DFT results

amorphous SiO$_{2}$ with 4.1×10¹⁴ OH/cm², MoF6 adsorbed on a full inhibitor layer of acetylacetone (enol) (bound by Hacac → C5H7O2* + H*; 0.7 per nm²), 1.45 nm² cell by transition-state theory on HSE06-D3(BJ)//r²SCAN+rVV10 (remark: not checked against measurements; one patch of a glass that a learned potential made; the slab has a lower form; with estimated vibrations) => E$_{a}$(molecular desorption, 400 °C) in the Arrhenius rate law 0.61 eV, 250 °C rate constant for desorption as the intact molecule, as log10(k/s⁻¹) 9.4, 400 °C rate constant for desorption as the intact molecule, as log10(k/s⁻¹) 10.7, 550 °C rate constant for desorption as the intact molecule, as log10(k/s⁻¹) 11.5